Computed values

wurtzite Al0.67Sc0.33N(0001) capacitor with short-circuited Mo(110) electrodes, 8 cation planes thick, ordered alloy with zigzag chains of the rarer cation, bcc Mo strained to fit the film, abrupt single-domain model, with Ta in place of the metal of the electrode's first plane at its top interface / PBEsol on r2SCAN+rVV10 geometries (remark: not checked against measurements) / difference in average electron barrier height of the two interfaces (polarization up minus down) 0.12 eV / energy of the up-polarized state relative to the down-polarized state 0.18 J/m²
a shorted capacitor of wurtzite Al0.67Sc0.33N (0001) between Ti-ended TiN(111) electrodes, 8 cation planes thick, ordered alloy with zigzag chains of the rarer cation, rock-salt TiN strained to fit the film, abrupt single-domain model, with 1/3 H added for each outermost cation at its top interface / PBEsol on r2SCAN+rVV10 geometries (remark: not checked against measurements; the electrode is strained by up to 5.6%) / difference in average electron barrier height of the two interfaces (polarization up minus down) -0.16 eV / energy of the up-polarized state relative to the down-polarized state -0.44 J/m²
MFM capacitor at V = 0 (film: Pca21 Hf0.5Zr0.5O2 (001), both electrodes: RuO2 (100) with O termination), 8 cation planes thick, ordered alloy, rutile RuO2 strained to fit the film, abrupt single-domain model, polarization counted from cubic fluorite, with 1/2 N added for each outermost cation at its top interface / TASK on r2SCAN+rVV10 geometries (remark: not checked against measurements; sensitive to spin) / difference in average electron barrier height of the two interfaces (polarization up minus down) 0.88 eV
Al(001)/P4mm-PbZr0.5Ti0.5O3(001)/Al(001) junction in short circuit, 16 cation planes thick, ending in (Zr,Ti)O2 below and PbO above, ordered alloy, fcc Al strained to fit the film, abrupt single-domain model / r2SCAN+rVV10 (remark: not checked against measurements; an electrode reconstructed; carriers spilled into the film in r2SCAN+rVV10, so barriers and fields reflect a pinned band edge, not the interface) / difference in average electron barrier height of the two interfaces (polarization up minus down) -0.62 eV / first-order estimate of the voltage applied to the top electrode for equal stability of both polarities 0.60 V
(001)-oriented polar orthorhombic Hf0.5Zr0.5O2 (space group Pca2_1) between short-circuited (110)-oriented molybdenum electrodes, 8 cation planes thick, ordered alloy, bcc Mo strained to fit the film, single domain, polarization counted from cubic fluorite, with Si in place of all the outermost cations at its top interface / LDA on r2SCAN+rVV10 geometries (remark: not checked against measurements; an interface reacted) / difference in average electron barrier height of the two interfaces (polarization up minus down) -0.34 eV
short-circuited SrRuO3/PbTiO3/SrRuO3 (001) capacitor with a tetragonal P4mm film and RuO2-terminated electrodes, 17 cation planes thick, ending in PbO, cubic perovskite SrRuO3 strained to fit the film, abrupt single-domain model, with Ca in place of all the outermost cations at its top interface / r2SCAN+rVV10 (remark: not checked against measurements; sensitive to spin; a band edge is near the Fermi level in r2SCAN+rVV10, so carriers may spill into the film) / difference in average electron barrier height of the two interfaces (polarization up minus down) -0.19 eV
(111)-oriented polar orthorhombic ZrO2 (space group Pca2_1) between short-circuited (0001)-oriented ruthenium electrodes, 6 cation planes thick, hcp Ru strained to fit the film, abrupt single-domain model, polarization counted from cubic fluorite, with 1/2 H added for each outermost cation at its top interface / r2SCAN+rVV10 (remark: not checked against measurements) / difference in average electron barrier height of the two interfaces (polarization up minus down) -0.12 eV / energy of the up-polarized state relative to the down-polarized state -0.18 J/m² / first-order estimate of the voltage applied to the top electrode for equal stability of both polarities 0.26 V
a shorted capacitor of polar (Pca21) Hf0.5Zr0.5O2 (111) between Ru(0001) electrodes, 6 cation planes thick, ordered alloy, hcp Ru strained to fit the film, abrupt single-domain model, polarization counted from cubic fluorite, with Sc in place of all the outermost cations and 1/2 O removed for each outermost cation at its top interface / r2SCAN+rVV10 (remark: not checked against measurements) / difference in average electron barrier height of the two interfaces (polarization up minus down) -0.12 eV / energy of the up-polarized state relative to the down-polarized state -0.13 J/m² / first-order estimate of the voltage applied to the top electrode for equal stability of both polarities 0.19 V
a shorted capacitor of polar (Pca21) HfO2 (001) between W(110) electrodes, 8 cation planes thick, bcc W strained to fit the film, abrupt single-domain model, polarization counted from cubic fluorite, with 1/2 O added for each outermost cation at its top interface / LDA on r2SCAN+rVV10 geometries (remark: not checked against measurements) / difference in average electron barrier height of the two interfaces (polarization up minus down) -0.15 eV / energy of the up-polarized state relative to the down-polarized state -0.09 J/m²